| formula | space group | theory | remark | net moment [μB per atom] |
|---|---|---|---|---|
| SrNb2O5 | I-4m2 | DFT-r2SCAN | - | 0.00 |
| monoclinic Sr₂As | P2₁/c | r²SCAN+rVV10 | - | 0.00 |
| VCrAl | P3m1 | DFT-r2SCAN | - | 0.00 |
| CrRuAl3 | Pm-3m | DFT-r2SCAN | - | 0.63 |
| monoclinic BiAl₂O₅ | P2₁ | r²SCAN+rVV10 | - | 0.00 |
| monoclinic CaRuO₅ | Cc | DFT-r2SCAN | the magnetic order is undecided | 0.00 |
| hexagonal LaNiBi | P6₃/mmc | DFT-r2SCAN | - | 0.00 |
| Au2ZrTiO5 | P1 | r²SCAN+U | - | 0.00 |
| Al8BC6N | P3m1 | r²SCAN+rVV10 | - | 0.00 |
| rhombohedral Mo₆AgC | R3̄m | DFT-r2SCAN | - | 0.00 |
| monoclinic Cd₃Cr₉TeS₁₅ | Pm | DFT-HSE06 | - | 1.00 |
| Zn3MoO6 | R3 | DFT-r2SCAN | - | 0.00 |
| orthorhombic Ca₃ZrO₅ | Pnnm | DFT-r2SCAN | - | 0.00 |
| triclinic Pt₂GaSe₅F | P1̄ | r²SCAN+rVV10 | - | 0.00 |
| orthorhombic NaRuO₃ | Pnma | DFT-HSE06 | - | 0.00 |
| tetragonal BeSnBi₂ | I4/mmm | r²SCAN+rVV10 | - | 0.00 |
| double perovskite Sr₂ErRuO₆ | - | DFT-r2SCAN | 4f moments left out | 0.00 |
| KSbO3-type Bi₃Mn₃O₁₁ | - | r²SCAN+U | - | 0.47 |
| AgZnAlO3 | C2/m | DFT-r2SCAN | - | 0.00 |
| tetragonal Y₃GeTaCl₅ | I4̄m2 | r²SCAN+rVV10 | the magnetic order is undecided | 0.00 |
| monoclinic Ba₂Fe₃O₆(O₂) | C2 | r²SCAN+U | - | 0.00 |
| monoclinic copper(I) borate | C2/m | r²SCAN+rVV10 | - | 0.00 |
| tetragonal NiScAlS₄ | P4/nmm | r²SCAN+rVV10 | - | 0.00 |
| orthorhombic lead aluminate | Ama2 | DFT-r2SCAN | - | 0.00 |
| hexagonal Mn₄CoIr₃ | P6₃/mmc | DFT-r2SCAN | - | 0.00 |
| La2AlSe5 | P1 | r²SCAN+rVV10 | - | 0.00 |
| SiAs2Se5 | P63/mmc | r²SCAN+rVV10 | - | 0.00 |
| monoclinic Fe₂O(AsO₄) | P2₁/c | r²SCAN+U | - | 0.00 |
| monoclinic MnFeF₆ | C2/c | DFT-HSE06 | - | 0.00 |
| orthorhombic SrPtSe₂ | Cmcm | DFT-r2SCAN | - | 0.00 |
| orthorhombic zinc thioaluminate | Cmc2₁ | DFT-r2SCAN | - | 0.00 |
| triclinic Fe₇O₈ | P1̄ | r²SCAN+U | - | 0.27 |